crystal & case & theory & remark & core-level Si 2p3/2 binding-energy shift (relative to Si bonded to N and 3 C in gaseous SiMe3(NEt2)) [eV] \\
\hline
amorphous SiO$_{2}$ with 4.1 OH groups/nm² & Si atom (in a molecule with no bond to the surface; bonded to N and 3 C) of intact adsorbed SiMe3(NEt2), adsorbate coverage of 0.69 per nm² & HSE06 ΔSCF on r2SCAN+rVV10 geometries & not checked against measurements; one small patch, and a learned potential made the glass; the surface is metastable, as it has a lower form; at best metastable, as a reacted form is lower & 0.30 \\